Simulation summary

AlAuV4Ge2 [P-6m2, hexagonal] by LDA (VWN) => density of states within about 0.2 eV of the Fermi level 1.059 states/eV per atom
HfPd4Al3 [R-3m] by HSE06 => density of states within about 0.2 eV of the Fermi level 0.366 states/eV per atom
Ni2Ge [P4/nmm], +2% biaxial strain in the (001) plane by LDA => density of states within about 0.2 eV of the Fermi level 0.301 states/eV per atom
Mn2SbN [P-6m2] by TASK (remark: not the ground state) => density of states within about 0.2 eV of the Fermi level 0.354 states/eV per atom, mean Fermi velocity 6.308 10⁵ m/s, spin polarisation near the Fermi level 47.34 %, largest spin moment on one atom 4.384 μB
MnAu2Ga [Fm-3m] by OFR2 => density of states within about 0.2 eV of the Fermi level 0.398 states/eV per atom, mean Fermi velocity 8.288 10⁵ m/s, spin polarisation near the Fermi level -22.38 %, largest spin moment on one atom 3.913 μB
YCoIn5 [P4/mmm], +1.6% uniaxial strain along [001] by r2SCAN => density of states within about 0.2 eV of the Fermi level 0.337 states/eV per atom, energy relative to the unstrained cell 1.900 meV/atom, uniaxial stress, positive in tension 1.657 GPa
Pt3NiSe4 [Fmmm, orthorhombic] by PBEsol => density of states within about 0.2 eV of the Fermi level 0.363 states/eV per atom
PtNi5Ir4 [Amm2, orthorhombic] by PBEsol => density of states within about 0.2 eV of the Fermi level 1.496 states/eV per atom, spin polarisation near the Fermi level -1.83 %, largest spin moment on one atom 0.162 μB
Co2ZrEr [Fm-3m, cubic], (110) biaxial strain, ε = +1.5% by HSE06 => density of states within about 0.2 eV of the Fermi level 0.456 states/eV per atom, spin polarisation near the Fermi level 22.42 %, largest spin moment on one atom 2.731 μB, energy relative to the unstrained cell 5.024 meV/atom, mean in-plane stress, positive in tension 2.749 GPa
NiAu3Ta [C2/c, monoclinic] by r2SCAN => density of states within about 0.2 eV of the Fermi level 0.435 states/eV per atom
MgCo6GaC2 [Fm-3m], no spin by PBEsol => density of states within about 0.2 eV of the Fermi level 0.831 states/eV per atom, energy relative to the ferromagnetic start 1.55 meV per Co atom
PbMn3 [Pm-3m, cubic] by TM (remark: not the ground state) => density of states within about 0.2 eV of the Fermi level 0.826 states/eV per atom, mean Fermi velocity 2.018 10⁵ m/s, spin polarisation near the Fermi level -54.77 %, largest spin moment on one atom 3.092 μB
W2Ru5Co [Amm2] by HSE12 => density of states within about 0.2 eV of the Fermi level 0.470 states/eV per atom
CaRu2S5O [Cm], -1% uniaxial strain along [100] by r2SCAN => density of states within about 0.2 eV of the Fermi level 0.379 states/eV per atom, energy relative to the unstrained cell 0.642 meV/atom, uniaxial stress, positive in tension -1.155 GPa
Cd4CaSr5 [P4/mmm, tetragonal], (001) in-plane biaxial strain of +2%, no out-of-plane cell relaxation by PBEsol => density of states within about 0.2 eV of the Fermi level 0.833 states/eV per atom, energy relative to the unstrained cell 4.340 meV/atom, mean in-plane stress, positive in tension 1.088 GPa
CaNiSb2 [P4/nmm] by HSE06 => density of states within about 0.2 eV of the Fermi level 0.354 states/eV per atom
PtTiGe [P4/nmm, tetragonal], (001) biaxial strain, ε = +2.25% by LDA => density of states within about 0.2 eV of the Fermi level 0.425 states/eV per atom
InRhU [P-62m, hexagonal] by HSE12 => density of states within about 0.2 eV of the Fermi level 0.538 states/eV per atom, spin polarisation near the Fermi level 2.66 %, largest spin moment on one atom 2.072 μB
Au5AgCo [R3m, rhombohedral] by PBEsol => density of states within about 0.2 eV of the Fermi level 0.584 states/eV per atom, spin polarisation near the Fermi level -52.49 %, largest spin moment on one atom 1.856 μB
Rh2Ta [Cmcm, orthorhombic] by r2SCAN => density of states within about 0.2 eV of the Fermi level 0.637 states/eV per atom, energy relative to the Pnma structure 34.54 meV/atom
Ga3PdPt2LaCa2 [Amm2, orthorhombic], under 3 GPa by PBEsol => density of states within about 0.2 eV of the Fermi level 0.575 states/eV per atom
Al3GeN [Pm-3m, cubic], under 12 GPa by rev-vdW-DF2 => density of states within about 0.2 eV of the Fermi level 0.212 states/eV per atom
InZn2Y2 [P4/mbm, tetragonal] by r2SCAN (remark: doubtful) => density of states within about 0.2 eV of the Fermi level 0.739 states/eV per atom
Ag3C [P6322, hexagonal], constrained to the Pd3C lattice by rSCAN => density of states within about 0.2 eV of the Fermi level 0.602 states/eV per atom